Computed values

* wurtz-stannite Li₂CdGeO₄, Ga_Ge, 1/4 substitution: DFT-r2SCAN unit cell dimension a 6.719 Å, b 5.447 Å, length of lattice vector c 5.097 Å, mean dopant–neighbour distance over the 4 closest atoms 1.849 Å, change in average atomic volume 0.176 %
* In1 Ni1 Y2, (110)-oriented slab, with a thickness of about 7 Å, orientation given in the ordered crystal's own axes: DFT-PBEsol unit cell dimension a 4.781 Å, b 7.746 Å, average distance from each atom to its closest neighbor 2.915 Å, thickness t measured between outermost atomic centres 4.856 Å
* BaTiV2O8 (space group P-3m1), S substituting for O (1-fold site), 1 in 24: DFT-r2SCAN unit cell dimension a 5.519 Å, length of lattice vector c 7.162 Å, d_avg (doped site to nearest atom) 2.132 Å, change in average atomic volume 1.133 %
* Ag1 Pd1 Sn4 (space group P4/mmm), Ge_Sn, 1/16 substitution: DFT-r2SCAN unit cell dimension a 4.631 Å, length of lattice vector c 6.655 Å, mean dopant–neighbour distance over the 10 closest atoms 3.077 Å, change in average atomic volume -1.208 %